Calculations on Li$_{2}$AgPS$_{4}$ (I$\bar{4}$2m) with hybrid DFT (HSE06) yield an effective mass of electrons of 0.65 m0.
Calculations on SnHf$_{2}$SiO$_{8}$ (P2/m) with DFT-PBEsol yield an effective mass of electrons of 0.44 m0.
Calculations on BaPtWO$_{6}$ (P312) with AM05 (remark: doubtful) yield an effective mass of electrons of 2.39 m0.
With DFT (r2SCAN), we obtain for SrIn$_{2}$SnO$_{6}$ (R3) an effective mass of electrons of 0.25 m0.
Calculations on Na$_{2}$AgAuF$_{8}$ (Fmmm) with DFT (r2SCAN) (remark: doubtful) yield an effective mass of electrons of 2.30 m0.
Calculations on Mg$_{4}$Zn$_{4}$S$_{7}$Se (P3m1) with DFT-PBEsol yield an effective mass of electrons of 0.19 m0.
With DFT (r2SCAN), we obtain for BeMg$_{2}$ZnS$_{4}$ (P$\bar{4}$2m) an effective mass of electrons of 0.28 m0.
With DFT (r2SCAN), we obtain for Na2CaSnSTe3 (Cm) an effective mass of electrons of 0.51 m0.
With rev-vdW-DF2, we obtain for AsTeCl (P6$_{3}$mc) an effective mass of electrons of 0.20 m0.
With SOGGA, we obtain for Be$_{2}$Si$_{2}$As$_{3}$P (C2) an effective mass of electrons of 0.34 m0.
Calculations on Cd$_{3}$Zn$_{2}$S$_{4}$Te (R3m) with vdW-DF-cx yield an effective mass of electrons of 0.12 m0.
Calculations on CuInCl$_{4}$ (I$\bar{4}$) with DFT (r2SCAN) yield an effective mass of electrons of 0.51 m0.
With r2SCAN+D3(BJ), we obtain for Mg$_{6}$TeS$_{5}$ (Pm) an effective mass of electrons of 0.27 m0.
With DFT-PBEsol, we obtain for InBr$_{2}$I (P6$_{3}$/mmc) an effective mass of electrons of 0.58 m0.
With DFT-PBEsol, we obtain for Sc3InAl2N6 (Pmmm) an effective mass of electrons of 0.25 m0.
Calculations on CaAgSb (P6$_{3}$mc) with DFT (r2SCAN) yield an effective mass of electrons of 0.35 m0.
Calculations on Al$_{2}$SeS (R3m) with SCAN+rVV10 (remark: doubtful: it relaxed to a cell whose proportions differ from the given one's by over 8%) yield an effective mass of electrons of 0.13 m0.
With rVV10, we obtain for Hf$_{2}$ZrS$_{2}$Se$_{4}$ (P3m1) an effective mass of electrons of 0.61 m0.
Calculations on CaIn$_{2}$PbBr$_{6}$ (R3) with rev-vdW-DF2 yield an effective mass of electrons of 1.11 m0.
With DFT (LDA), we obtain for Zn$_{5}$STe$_{4}$ (R3m) an effective mass of electrons of 0.12 m0.
With AM05, we obtain for InGaAl2Sb4 (Cm, No. 8) an effective mass of electrons of 0.03 m0.
Calculations on Be$_{2}$Hg$_{2}$STe$_{3}$ (Pmm2) with DFT (r2SCAN) yield an effective mass of electrons of 0.10 m0.
Calculations on In2Ga3AsP4 (Imm2) with DFT (r2SCAN) yield an effective mass of electrons of 0.10 m0.
Calculations on CsLiTeBrCl$_{5}$ (P1) with DFT (r2SCAN) yield an effective mass of electrons of 2.09 m0.